non-crystalline SiO₂ with 4.1 surface OH groups per square nanometer, RuO4 adsorbed on a full inhibitor layer of butylphosphonic acid (bound by BuPO3H2 + OH* → PC4H10O3* + H2O; 3.4 per nm²), less one molecule per cell,, lateral cell area: 1.45 nm² / transition-state theory on r2SCAN+rVV10 (remark: not checked against measurements; one patch of a glass that a learned potential made; the slab has a lower form; with estimated vibrations) / Arrhenius activation energy of molecular desorption at 250 °C 0.54 eV / log10 of the desorption prefactor of the molecularly adsorbed species in s⁻¹ at 250 °C 15.4 / decadic logarithm of the molecular desorption rate constant in s⁻¹ at 150 °C 9.0 / decadic logarithm of the molecular desorption rate constant in s⁻¹ at 250 °C 10.2 / decadic logarithm of the molecular desorption rate constant in s⁻¹ at 350 °C 11.1
bare Ru(0001), triethylaluminium adsorbed on a full inhibitor layer of aniline (bound by aniline → C6H6N* + ½ H2; 1.9 per nm²), less one molecule per cell,, 1.57 nm² cell / transition-state theory on optB88-vdW//r2SCAN+rVV10 (remark: not checked against measurements; with estimated vibrations) / Arrhenius activation energy of molecular desorption at 250 °C 2.22 eV / decadic logarithm of the molecular desorption rate constant in s⁻¹ at 150 °C -6.5 / decadic logarithm of the molecular desorption rate constant in s⁻¹ at 250 °C -1.5 / decadic logarithm of the molecular desorption rate constant in s⁻¹ at 350 °C 1.9
non-crystalline HfO₂ with 6.7 surface OH groups per square nanometer, methoxo(methyl)bis(methylcyclopentadienyl)hafnium adsorbed on a full inhibitor layer of trimethoxy(propyl)silane (bound by Si(nPr)(OMe)3 + H* → SiC5H13O2* + CH4O; 2.5 per nm²), less one molecule per cell,, lateral cell area: 1.19 nm² / transition-state theory on optB88-vdW//r2SCAN+rVV10 (remark: not checked against measurements; one patch of a glass that a learned potential made; with estimated vibrations) / Arrhenius activation energy of molecular desorption at 250 °C 1.26 eV / decadic logarithm of the molecular desorption rate constant in s⁻¹ at 150 °C 3.8 / decadic logarithm of the molecular desorption rate constant in s⁻¹ at 250 °C 6.6 / decadic logarithm of the molecular desorption rate constant in s⁻¹ at 350 °C 8.6
OH-passivated 4H-SiC(0001) (one Si–OH bond per topmost Si), bis(ethylcyclopentadienyl)ruthenium adsorbed, lateral cell area: 0.98 nm² / transition-state theory on rev-vdW-DF2//r2SCAN+rVV10 (remark: not checked against measurements; on the hexagonally stacked one of this polytype's two terraces) / Arrhenius activation energy of molecular desorption at 250 °C 0.59 eV / decadic logarithm of the molecular desorption rate constant in s⁻¹ at 150 °C 10.5 / decadic logarithm of the molecular desorption rate constant in s⁻¹ at 250 °C 11.8 / decadic logarithm of the molecular desorption rate constant in s⁻¹ at 350 °C 12.7
bare (100) face of copper, (dimethylamino)trimethylsilane adsorbed, lateral cell area: 1.01 nm² / transition-state theory on optB88-vdW//r2SCAN+rVV10 (remark: not checked against measurements) / Arrhenius activation energy of molecular desorption at 250 °C 0.83 eV / decadic logarithm of the molecular desorption rate constant in s⁻¹ at 150 °C 8.0 / decadic logarithm of the molecular desorption rate constant in s⁻¹ at 250 °C 9.9 / decadic logarithm of the molecular desorption rate constant in s⁻¹ at 350 °C 11.2 / decadic logarithm of the molecular desorption rate constant in s⁻¹ at 450 °C 12.1
bare (110) face of molybdenum, MoO2Cl2 adsorbed on a full inhibitor layer of ethanol (bound by EtOH → C2H5O* + ½ H2; 5.9 per nm²), less one molecule per cell,, lateral cell area: 1.54 nm² / transition-state theory on optB88-vdW//r2SCAN+rVV10 (remark: not checked against measurements; the reference layer relaxed to a lower form; with estimated vibrations) / Arrhenius activation energy of molecular desorption at 400 °C 3.75 eV / decadic logarithm of the molecular desorption rate constant in s⁻¹ at 250 °C -18.0 / decadic logarithm of the molecular desorption rate constant in s⁻¹ at 400 °C -9.9 / decadic logarithm of the molecular desorption rate constant in s⁻¹ at 550 °C -4.8
amorphous Si3N4 with 4.3 NH2 and 4.3 NH per nm², HCOOH adsorbed, 1.16 nm² cell / transition-state theory on rev-vdW-DF2//r2SCAN+rVV10 (remark: not checked against measurements; one patch of a glass that a learned potential made; the slab has a lower form) / Arrhenius activation energy of molecular desorption at 250 °C 0.88 eV / decadic logarithm of the molecular desorption rate constant in s⁻¹ at 150 °C 7.0 / decadic logarithm of the molecular desorption rate constant in s⁻¹ at 250 °C 9.0 / decadic logarithm of the molecular desorption rate constant in s⁻¹ at 350 °C 10.4 / decadic logarithm of the molecular desorption rate constant in s⁻¹ at 450 °C 11.3
bare TiN(100), (2,4-dimethylpentadienyl)(ethylcyclopentadienyl)ruthenium adsorbed on a full inhibitor layer of acetic acid (bound by AcOH → C2H3O2* + ½ H2; 5.6 per nm²), less one molecule per cell,, 1.78 nm² cell / transition-state theory on r2SCAN+rVV10 (remark: not checked against measurements; with estimated vibrations) / Arrhenius activation energy of molecular desorption at 250 °C 1.17 eV / log10 of the desorption prefactor of the molecularly adsorbed species in s⁻¹ at 250 °C 18.9 / decadic logarithm of the molecular desorption rate constant in s⁻¹ at 150 °C 5.0 / decadic logarithm of the molecular desorption rate constant in s⁻¹ at 250 °C 7.6 / decadic logarithm of the molecular desorption rate constant in s⁻¹ at 350 °C 9.4
bare (110) face of tungsten, dimethylbis(methylcyclopentadienyl)hafnium adsorbed on a full inhibitor layer of aniline (bound by aniline → C6H6N* + ½ H2; 2.0 per nm²), lateral cell area: 1.48 nm² / transition-state theory on r2SCAN+rVV10 (remark: not checked against measurements; with estimated vibrations) / Arrhenius activation energy of molecular desorption at 250 °C 1.01 eV / log10 of the desorption prefactor of the molecularly adsorbed species in s⁻¹ at 250 °C 18.4 / decadic logarithm of the molecular desorption rate constant in s⁻¹ at 150 °C 6.3 / decadic logarithm of the molecular desorption rate constant in s⁻¹ at 250 °C 8.6 / decadic logarithm of the molecular desorption rate constant in s⁻¹ at 350 °C 10.2
amorphous Al2O3 with 7.2 OH per nm², trimethylgallium adsorbed on a full inhibitor layer of (dimethylamino)trimethylsilane (bound by SiMe3(NMe2) + H* → SiC3H9* + C2H7N; 2.7 per nm²), less one molecule per cell,, 1.11 nm² cell / transition-state theory on HSE06-D3(BJ)//r2SCAN+rVV10 (remark: not checked against measurements; one patch of a glass that a learned potential made; the slab has a lower form; with estimated vibrations) / Arrhenius activation energy of molecular desorption at 250 °C 1.28 eV / decadic logarithm of the molecular desorption rate constant in s⁻¹ at 150 °C 4.5 / decadic logarithm of the molecular desorption rate constant in s⁻¹ at 250 °C 7.4 / decadic logarithm of the molecular desorption rate constant in s⁻¹ at 350 °C 9.4
native copper oxide modeled as Cu₂O(100) with 5.6 bridging OH nm⁻², bis(ethylcyclopentadienyl)ruthenium adsorbed on a full inhibitor layer of acetylacetone (enol) (bound by Hacac + OH* → C5H7O2* + H2O; 2.8 per nm²), less one molecule per cell,, lateral cell area: 1.43 nm² / transition-state theory on r2SCAN+rVV10 (remark: not checked against measurements; with estimated vibrations) / Arrhenius activation energy of molecular desorption at 250 °C 0.81 eV / log10 of the desorption prefactor of the molecularly adsorbed species in s⁻¹ at 250 °C 18.2 / decadic logarithm of the molecular desorption rate constant in s⁻¹ at 150 °C 8.5 / decadic logarithm of the molecular desorption rate constant in s⁻¹ at 250 °C 10.4 / decadic logarithm of the molecular desorption rate constant in s⁻¹ at 350 °C 11.7
AlN(0001) with three NH₂ and one NH₃ per four surface Al atoms, bis(cyclopentadienyl)dihydridomolybdenum adsorbed, lateral cell area: 1.00 nm² / transition-state theory on ωB97M-V//r2SCAN+rVV10 (remark: not checked against measurements; the polar slab has an unscreened field) / Arrhenius activation energy of molecular desorption at 250 °C 0.71 eV / decadic logarithm of the molecular desorption rate constant in s⁻¹ at 150 °C 8.5 / decadic logarithm of the molecular desorption rate constant in s⁻¹ at 250 °C 10.1 / decadic logarithm of the molecular desorption rate constant in s⁻¹ at 350 °C 11.2 / decadic logarithm of the molecular desorption rate constant in s⁻¹ at 450 °C 11.9
hydroxylated m-ZrO₂(1̄11), bridging OH coverage 4.5 nm⁻², bis(ethylcyclopentadienyl)ruthenium adsorbed on a full inhibitor layer of butanethiol (bound by BuSH + OH* → C4H9S* + H2O; 3.0 per nm²), less one molecule per cell,, lateral cell area: 1.33 nm² / transition-state theory on rev-vdW-DF2//r2SCAN+rVV10 (remark: not checked against measurements; with estimated vibrations) / Arrhenius activation energy of molecular desorption at 250 °C 0.85 eV / decadic logarithm of the molecular desorption rate constant in s⁻¹ at 150 °C 8.1 / decadic logarithm of the molecular desorption rate constant in s⁻¹ at 250 °C 10.0 / decadic logarithm of the molecular desorption rate constant in s⁻¹ at 350 °C 11.3
non-crystalline Ta₂O₅ with 4.7 surface OH groups per square nanometer, tetrakis(dimethylamido)hafnium adsorbed on a full inhibitor layer of butanethiol (bound by BuSH + OH* → C4H9S* + H2O; 3.1 per nm²), less one molecule per cell,, lateral cell area: 1.27 nm² / transition-state theory on ωB97M-V//r2SCAN+rVV10 (remark: not checked against measurements; one patch of a glass that a learned potential made; the slab has a lower form; with estimated vibrations) / Arrhenius activation energy of molecular desorption at 250 °C 1.62 eV / decadic logarithm of the molecular desorption rate constant in s⁻¹ at 150 °C 4.5 / decadic logarithm of the molecular desorption rate constant in s⁻¹ at 250 °C 8.2 / decadic logarithm of the molecular desorption rate constant in s⁻¹ at 350 °C 10.7